DFT (PBEsol) predicts that a Cu substitutional on Zn (next to 4 Ta and 8 Zn) in Zn₃Ta (P4/mmm, tetragonal) (sublattice concentration 1/24) has a substitution energy of -0.25 eV. DFT (LDA) predicts that the (112̄0) surface plane of In₂VZr₃C₂ (P3m1, trigonal) (film thickness 8.1 Å) (remark: doubtful: it includes the strain energy of another functional's geometry) has a surface energy γ of 2.18 J m⁻².